Computed values

When cyclo[C(CH3)CH2CH2CH2CH]* → cyclo[C(CH3)CH2CH2CHCH]* + H* on Al/Sc-terminated Al3Sc(111) is calculated with rev-vdW-DF2 (remark: this method missed its lab check), the forward barrier Ea,fwd, referenced to the adsorbed reactant is 0.65 eV and the apparent activation barrier, referenced to the gas-phase reactant is -0.01 eV. We ran RPBE//rev-vdW-DF2 on the reaction Ru(Cp)* → Ru(cyclo[CCHCHCHCH])* + H* on Ru(0001) precovered with 3.9 O per nm² (1.02 nm² cell) (remark: the top lies below the separated reactants or products) and found that its forward barrier Ea,fwd, referenced to the adsorbed reactant is 1.33 eV, its reverse reaction barrier with respect to separately adsorbed products is -0.01 eV and its difference in gas-referenced transition-state energy between the covered and clean surfaces (covered − clean) is 0.59 eV. We ran RPBE//rev-vdW-DF2 on the fragmentation of adsorbed CH2NH into CH2 and NH adspecies on Si-terminated t-MoSi2(112) (remark: the surface itself rearranges) and found that its forward barrier Ea,fwd, referenced to the adsorbed reactant is 1.41 eV and its apparent activation barrier, referenced to the gas-phase reactant is 0.30 eV. We ran RPBE//rev-vdW-DF2 on Ti(NH3)Cl4* → Ti(NH2)Cl4* + H* on N/Ti-terminated TiN(100) (remark: a much lower path may exist) and found that its forward barrier Ea,fwd, referenced to the adsorbed reactant is 1.80 eV. When the reaction SiHF* → SiH* + F* on Si-terminated NiSi2(111) is calculated with rev-vdW-DF2 (remark: this method missed its lab check), the forward barrier Ea,fwd, referenced to the adsorbed reactant is 0.65 eV. We ran rev-vdW-DF2 on the reaction Rh(acac)(CO)2* → Rh(acac)(CO)* + CO* on Rh(111) precovered with 23.5 B per nm² (1.57 nm² cell, acac: acetylacetonate) (remark: this method missed its lab check on clean surfaces' barriers; the surface itself rearranges; the layer has a lower arrangement that the search missed; the search may have missed a lower arrangement of the layer; only an estimate, as no saddle converged) and found that its forward barrier Ea,fwd, referenced to the adsorbed reactant is 1.02 eV. When the reaction Mo(cyclo[CCHCHCHCH])(CO)2(NO)* → Mo(CO)2(NO)* + cyclo[CCHCHCHCH]* on Mo(321) is calculated with rev-vdW-DF2 (remark: this method missed its lab check; the path may rise further; the barrier may be far too high, as the path may not begin at the reactant's lowest pose; only an estimate, as no saddle converged), the forward barrier Ea,fwd, referenced to the adsorbed reactant is 1.96 eV. When the reaction Ti(CH3)2Cp2* → Ti(cyclo[CCHCHCHCH])(CH3)2(Cp)* + H* on Si-terminated C54-TiSi2(111) is calculated with r2SCAN+rVV10//rev-vdW-DF2 (remark: the same calculation in rev-vdW-DF2 missed its lab check), the forward barrier Ea,fwd, referenced to the adsorbed reactant is 1.10 eV and the apparent activation barrier, referenced to the gas-phase reactant is 0.39 eV. We ran rev-vdW-DF2 on the Ru(C6H6)* → Ru* + C6H6* step on aluminum-terminated RuAl(100) (remark: this method missed its lab check; only an estimate, as no saddle converged) and found that its forward barrier Ea,fwd, referenced to the adsorbed reactant is 2.10 eV. We ran rev-vdW-DF2 on the surface step Ir(CH2CHCH2)(ads) → Ir(ads) + CH2CHCH2(ads) on IrAl(110) with mixed Al/Ir termination (remark: this method missed its lab check; DFT didn't follow the whole path) and found that its forward barrier Ea,fwd, referenced to the adsorbed reactant is 1.49 eV. When AlFI* → AlI* + F* on Al/Rh-terminated RhAl(110) is calculated with rev-vdW-DF2 (remark: this method missed its lab check; a pose with a barely broken bond is lower), the forward barrier Ea,fwd, referenced to the adsorbed reactant is 0.95 eV. When the elementary step Al(N(CH3)2)F2* → AlF2* + N(CH3)2* over γ-TiAl(110) with Al termination is calculated with optB88-vdW//rev-vdW-DF2 (remark: the same calculation in rev-vdW-DF2 missed its lab check), the forward barrier Ea,fwd, referenced to the adsorbed reactant is 0.99 eV and the apparent activation barrier, referenced to the gas-phase reactant is -1.57 eV. We ran RPBE//rev-vdW-DF2 on the reaction cyclo[CH(SiCl)CHCHCHCH]* → cyclo[CH(Si)CHCHCHCH]* + Cl* on Si-terminated TiSi(210) (axes b < c < a) and found that its forward barrier Ea,fwd, referenced to the adsorbed reactant is 0.17 eV. When splitting of CH3CH(CH3)NC(CH3)(O)NC(CH3)CH3* into co-products CH3CH(CH3)NC(CH3)O* and CH3C(CH3)N* on the (0001) face of cobalt is calculated with rev-vdW-DF2 (remark: this method missed its lab check), the forward barrier Ea,fwd, referenced to the adsorbed reactant is 0.13 eV. We ran rev-vdW-DF2 on the Ta(CH3O)* → Ta* + CH3O* step on aluminum-terminated Al3Ta(110) (remark: this method missed its lab check) and found that its forward barrier Ea,fwd, referenced to the adsorbed reactant is 1.00 eV. We ran r2SCAN+rVV10//rev-vdW-DF2 on the dissociation AlH(acac)* → AlH* + acac* on the Al/Co-terminated CoAl(110) surface (acac: acetylacetonate) (remark: the same calculation in rev-vdW-DF2 missed its lab check; a much lower path may exist; an earlier saddle may be higher; the slab's lower magnetic state isn't used) and found that its forward barrier Ea,fwd, referenced to the adsorbed reactant is 2.02 eV. When the reaction CH2CHC* → CHCHC* + H* on Si-terminated PtSi(011) (axes b < a < c) is calculated with RPBE//rev-vdW-DF2, the forward barrier Ea,fwd, referenced to the adsorbed reactant is 1.57 eV. We ran RPBE//rev-vdW-DF2 on the reaction SiH2Cl* → SiH2* + Cl* on Cu(111) and found that its forward barrier Ea,fwd, referenced to the adsorbed reactant is 0.51 eV. We ran RPBE//rev-vdW-DF2 on the reaction C2H2* → CHC* + H* on Si-terminated MnP-type RhSi(011) (axes b < a < c) and found that its forward barrier Ea,fwd, referenced to the adsorbed reactant is 1.42 eV and its apparent activation barrier, referenced to the gas-phase reactant is -0.20 eV. We ran RPBE//rev-vdW-DF2 on the reaction CH2CHCHC* → CHCHCHC* + H* on Si-terminated ZrSi2(021) (axes c < a < b) and found that its forward barrier Ea,fwd, referenced to the adsorbed reactant is 1.17 eV. When the elementary step *Al(CH3CH(CH2)CH3)2F → *Al(CH3CH(CH2)CH3)F + *CH3CH(CH2)CH3 over the Al–Ni-terminated NiAl (110) facet is calculated with rev-vdW-DF2 (remark: this method missed its lab check), the forward barrier Ea,fwd, referenced to the adsorbed reactant is 0.34 eV and the apparent activation barrier, referenced to the gas-phase reactant is -1.39 eV. When CHNH2* dissociation to CNH2* + H* over ε-TaN(10-11) with N termination is calculated with RPBE//rev-vdW-DF2, the forward barrier Ea,fwd, referenced to the adsorbed reactant is 1.05 eV.